Calculated properties

## C10H20N2O2 (space group P-1)
r2SCAN+rVV10 results
V/N: 8.1 Å^3/atom

## CaEu2UO6 (space group P21/c)
r2SCAN results
V/N: 14.9 Å^3/atom

## RbVO(SO4)2 (space group P212121)
r2SCAN results
V/N: 14.3 Å^3/atom

## LiPt2CdH (space group P4/mmm)
r2SCAN results
V/N: 12.8 Å^3/atom

## MgCN2 (space group Pnma)
r2SCAN results
V/N: 10.6 Å^3/atom

## La7Sn3N2 (space group Cmmm)
r2SCAN results
V/N: 27.6 Å^3/atom

## CoNi4Al5 (space group P4/mmm)
r2SCAN results
V/N: 11.7 Å^3/atom

## HfSe (space group P6_3/mmc)
r2SCAN results
V/N: 19.2 Å^3/atom